When Sn substituting for Al (site 1 of 3) in GaAl3N2As2 [Pm] (1 in 12) is calculated with DFT-HSE06 (remark: doubtful: it includes the strain energy of another functional's geometry), the substitution energy E_sub is 2.44 eV. We ran PBEsol+DMFT on Y2CoNiB2N2 [P-4m2] and found that its max. long-lived d moment (PM state) is 0.123 μB and its maximum equal-time d-shell moment is 1.425 μB. We ran PET-OMat-S (machine-learned potential) on As₇Ga₂In₆N [P1, triclinic] and found that its atomic volume is 23.9 Å3/atom. When Ti substituting for Sc in Sc2C [P-3m1] (1 in 18) is calculated with r²SCAN-L (remark: doubtful: it includes the strain energy of another functional's geometry), the substitution energy E_sub is 0.06 eV. We ran mBJ on CaIn₂O₆Sn [R3, rhombohedral] and found that its theoretical largest spacing between adjacent energy levels near the Fermi level is 3.605 eV and its theoretical gap between the highest occupied and lowest unoccupied levels is 3.605 eV. When Mo₃S₆Te₂W [Pm, monoclinic] is calculated with DFT (LDA), the theoretical largest spacing between adjacent energy levels near the Fermi level is 0.746 eV and the theoretical gap between the highest occupied and lowest unoccupied levels is 0.746 eV. We ran DFT-PBEsol on Au₅Cu₃ [P4/mmm, tetragonal] and found that its average DOS within approximately ±0.4 eV of the Fermi level is 0.301 states/eV per atom. When a CuNi₂Sb(110) slab [Fm3̄m, cubic] (10.4 Å thick layer) is calculated with MS-B86bl, the work function Φ is 4.53 eV. We ran DFT-PBEsol on Co₄GeNi₂Ru₂Si₃ [Pm, monoclinic] and found that its average DOS within approximately ±0.4 eV of the Fermi level is 0.867 states/eV per atom, its spin polarization ratio near the Fermi energy is -6.07 %, its highest spin magnetic moment among all atomic sites is 0.367 μB and its formation energy referenced to the Pm phases of Ru₄Co₄Si₃Ge and Ni₄Co₄Si₃Ge is -0.479 meV/atom. We ran DFT-r2SCAN on BeHg₄Te₅ [I4̄, tetragonal] (remark: doubtful: the gap is so narrow that the bands may be inverted) and found that its hole effective mass m_h* harmonically averaged over directions is 0.065 m_0. When the point defect Sb(As) (q = 0) (site 3 of 4) in As₄In₇P₂Sb [R3m, rhombohedral] (42-atom supercell, elemental reference states) is calculated with SevenNet-l3i5 (machine-learned potential), the energy of formation is 0.29 eV. We ran DFT-r2SCAN on Co₃Ge₄HfPd₃ [Pm, monoclinic] and found that its atomic volume is 14.4 Å3/atom. When an As₂BaFeRh(100) slab [I4̄m2, tetragonal] (7.9 Å thick layer) is calculated with r²SCAN+rVV10, the E_surf is 0.90 J/m2. We ran DFT-PBEsol on a EuGa₄(100) slab [I4/mmm, tetragonal] (8.6 Å thick layer) and found that its average distance from each atom to its closest neighbor is 2.699 Å, its film thickness measured between the outermost atomic centers is 6.942 Å and its closest atom–atom distance is 2.503 Å. When the point defect V(Ni) (q = 0) (next to 6 Ag and 6 Ni) in Ag₂Ni₇ [P3̄1m, trigonal] (27-site supercell) is calculated with rVV10, the average DOS within approximately ±0.4 eV of the Fermi level is 1.392 states/eV per atom, the spin polarization ratio near the Fermi energy is -61.40 % and the highest spin magnetic moment among all atomic sites is 0.641 μB. When the point defect Pb(Ag) in Ag₂Ba₅Sn [Fmmm, orthorhombic] (sublattice concentration 1/8) is calculated with SOGGA11 (remark: doubtful: it includes the strain energy of another functional's geometry), the substitution energy E_sub is -1.42 eV. When the point defect Zr(Hf) (next to 6 N) in CHf₂N₃Nb₂ [P4/mmm, tetragonal] (sublattice concentration 1/8) is calculated with DFT-HSE06, the substitution energy E_sub is -0.17 eV. We ran DFT-r2SCAN on a Cd₂MgO₃(010) slab [Cc, monoclinic] (15.6 Å thick layer) and found that its E_surf is 1.15 J/m2. We ran r²SCAN+rVV10 on Fe substituting for Pd in MoSi2-type Ti2Pd [I4/mmm] (1 in 9) (remark: doubtful) and found that its substitution energy E_sub is 1.46 eV. We ran r²SCAN+rVV10+SOC on TiGeO4 [Pmmm] and found that its theoretical largest spacing between adjacent energy levels near the Fermi level is 1.905 eV and its theoretical gap between the highest occupied and lowest unoccupied levels is 1.905 eV. We ran HSEsol on a CsRbS₄Sb₂(100) slab [C2, monoclinic] (11.8 Å thick layer) (remark: doubtful: it includes the strain energy of another functional's geometry) and found that its E_surf is 0.20 J/m2. When a GeSbY₂(001) slab [Cmcm, orthorhombic] (8.2 Å thick layer) is calculated with DFT (LDA), the theoretical VBM–CBM gap is 0.00 eV. When BaLiPdZn [R3m, rhombohedral] is calculated with DFT-HSE06, the atomic volume is 25.1 Å3/atom. We ran DFT-HSE06 on the point defect V(Te) (q = 0) (next to 6 Ca) in ordered Ba₀.₂Ca₀.₈Te [C2/m, monoclinic] (30-site supercell) (remark: doubtful: a hybrid seldom loses a moment, so this one has probably kept a false state from its start) and found that its theoretical largest spacing between adjacent energy levels near the Fermi level is 2.240 eV, its net magnetic moment of the simulation cell (spin only) is 0.000 μB and its highest spin magnetic moment among all atomic sites is 0.000 μB. When Ga₂Mg₅Rh₄ [P1̄, triclinic] is calculated with DFT-r2SCAN, the a is 3.004 Å, the unit cell dimension b is 7.940 Å, the length of lattice vector c is 8.467 Å, the theoretical density is 6.311 g cm⁻³, the average distance from each atom to its closest neighbor is 2.569 Å and the closest atom–atom distance is 2.478 Å. When an As₂Co₂Zr(100) slab [P4/nmm, tetragonal] (5.9 Å thick layer) is calculated with DFT-PBEsol, the work function Φ is 4.50 eV. We ran DFT (LDA) on the (001) surface of LiLaGe2 [Pnma] (21.5 Å film) (remark: doubtful: it includes the strain energy of another functional's geometry) and found that its E_surf is 1.12 J/m2. When Hf₃NiRu₂ [P4/mmm, tetragonal] is calculated with DFT-PBEsol, the bulk modulus B_0 is 193 GPa. When Ga₁₁Ti₅ [P4mm, tetragonal] is calculated with r²SCAN+SOC, the average DOS within approximately ±0.4 eV of the Fermi level is 0.364 states/eV per atom. We ran PBEsol+DMFT on FeNiTe [P3̄m1, trigonal] and found that its theoretical VBM–CBM gap is 0.00 eV. We ran SG4 on an AuPt₂(0001) slab [P3̄m1, trigonal] (13.9 Å thick layer) and found that its E_surf is 1.70 J/m2. When a C49 Ge₂Hf(110) slab (14.7 Å thick layer) is calculated with DFT-HSE06, the work function Φ is 3.30 eV.